Simulation summary

CN|Ge1Si1|Cl at −3% strain with 8.3×10¹² electrons per cm² by our DFT code (LDA, rigid bands) => Stark shift of Eg 50 meV, capacitive equivalent oxide thickness (CET) 1.76 nm
H|Ge4Si2|Br with 20×10¹² holes per cm² by VASP (PBE, rigid bands) => Stark shift of Eg 152 meV, capacitive equivalent oxide thickness (CET) 1.82 nm
H|Ge2|CH3 at −2.5% strain with 22×10¹² holes per cm² by VASP (PBE, rigid bands) => Stark shift of Eg -24 meV, gate bias voltage -1.27 V, capacitive equivalent oxide thickness (CET) 1.67 nm
H|Ge1Si1|Cl at −1% strain with 15×10¹² holes per cm² by r2SCAN => Stark shift of Eg 42 meV